Crystal & Method & Remark & Minimum energy thermochemically required for the reaction at 0 K [eV] \\
\hline
the gas-phase dissociative ionization e⁻ + CuFCl → CuCl⁺ + F + 2 e⁻ & CCSD(T)//ωB97X-D3(BJ) & not checked against measurements & 13.48 \\